DFT results

RhIr₂Nb (space group P4/mmm), Ir(Nb)[0], supercell size: 32 atoms, reference: pure elements by DFT-PBEsol => defect formation energy 3.32 eV